DFT results

alpha-Al2O3 (R-3c, no. 167), Ru substitutional on Al, charge +1, spin 1, about C1 symmetry, nucleus: Al with 6 O at 1.83 to 2.02 Å, 2.85 Å from the atom with the most spin; r²SCAN on HSE06 geometries; ²⁷Al quadrupolar coupling constant -2.61 MHz; Voronoi spin population of the atom 0.003 electrons
wurtzite AlN (P63mc, no. 186), pair made of a Ge substitutional on Al and a C substitutional on N, charge +1, spin 1/2, about Cs symmetry, nucleus: Al with 3 N at 1.87 to 1.91 Å and 1 C at 1.97 Å, 1.97 Å from the atom with the most spin, mean of 2 alike; PBEsol on HSE06 geometries; ²⁷Al quadrupolar coupling constant 4.02 MHz; Voronoi spin population of the atom 0.012 electrons